DFT results

A neutral arsenic vacancy (V(As)) (site 2 of 3) in Al6As3PSb2 (Pmm2, #25) (24-site supercell) was studied in LDA (remark: doubtful), where its net spin moment of the cell equals 0.332 μB and its largest spin moment on one atom equals 0.020 μB.

A two-dimensional crystal of S3Sb4SeTe2 was studied in PBE (remark: doubtful), where its electron affinity equals 4.49 eV.